| Formula | Symmetry | System | Theory | Remark | net magnetic moment μ [μB/atom] |
|---|---|---|---|---|---|
| BaCuCoF6(1 0 0) | C2 | 8.4 Å film | r²SCAN | - | 0.44 |
| B2 DyCd | - | - | rMS-RPBEl | - | 2.37 |
| NiCu5 | P-3m1 | (11-20) surface, 6.3 Å film | r2SCAN+rVV10 | - | 0.10 |
| Co | - | (0001) film, about 10 Å thick | HISS | - | 1.84 |
| U2O2Te | I4/mmm | (101) surface, 3.7 Å film | PBEsol+U | - | 1.20 |
| U2N2ICl | P4mm | - | r²SCAN | - | 0.67 |
| Fe2Ir3(10-11) | R-3m | 6.9 Å film | PBEsol | - | 1.04 |
| Cr3Al4 | I4/mmm | (100) surface, 4.5 Å film | AM05 | doubtful | 0.88 |
| L21 NbCo2Al(1 1 0) | - | 8.3 Å film | HSE12s | - | 0.57 |
| NbV2Ga2 | C2/m | (001) surface, 9.7 Å film | r²SCAN | - | 0.49 |
| FePt4Pd | - | (101) film, about 11 Å thick | r²SCAN | - | 0.76 |
| MnPd10(0 0 1) | C2/m | 11.8 Å film | GAM | - | 0.64 |
| MgZnO2 | - | (001) film, about 12 Å thick ({110} on the underlying cubic axes), with Cu for the outermost Zn | r2SCAN+D3(BJ) | - | 0.12 |
| CoPt3Ni2(1 0 0) | C2/m | 12.9 Å film | r²SCAN | - | 0.84 |
| SrCoNi2(11-20) | R-3m | 6.0 Å film | mBEEF | - | 0.76 |
| Ni5Si(0 1 0) | Pmmn | 10.9 Å film | r2SCAN+rVV10 | - | 0.34 |
| europium hydride bromide | P4/nmm | - | PBEsol | - | 2.33 |
| CoNiZnGe(1 1 0) | F-43m | 8.1 Å film | r2SCAN+rVV10 | - | 0.36 |
| Co6BSi2 | P-62m | - | MGGAC | - | 0.79 |
| MnFe2Ni(1 1 0) | P4mm | 3.4 Å film | HISS | - | 2.84 |
| NiSbO2(0 1 0) | C222_1 | 8.4 Å film | PBEsol | - | 0.14 |
| PtNi2 | - | (001) film, about 11 Å thick, with Co for the outermost Ni | r²SCAN | doubtful | 0.89 |
| Mo2VSe5Te | Cm | - | HSE12s | - | 0.11 |
| RbFeO6I(11-20) | P312 | 10.1 Å film | r²SCAN | doubtful | 0.33 |